DFT results

Compound  System  Theory  Remark  log10 of the rate per vacant site in s⁻¹ for barrier crossing from the gas phase, 1 Torr and 25 °C  log10 of the rate per vacant site in s⁻¹ for barrier crossing from the gas phase, 1 Torr and 250 °C  log10 of the rate per vacant site in s⁻¹ for barrier crossing from the gas phase, 1 Torr and 600 °C  log10(k/s⁻¹) from the adsorbed state at 25 °C  log10(k/s⁻¹) from the adsorbed state at 250 °C
Si(100)-(2×1) passivated with one I per dimer atom (two per dimer)  etch step (*Si)2(*SiI)SiI + HI(g) → (*Si)2SiI2 + *SiHI (HI breaking the Si-Si dimer bond), 1.18 nm² slab cell  transition-state theory on rev-vdW-DF2//r2SCAN+rVV10  r2SCAN+rVV10 missed its lab check on barriers; a lower path may exist; includes the strain of a crowded layer  -31.7  -17.4  -9.7  -25.2  -9.6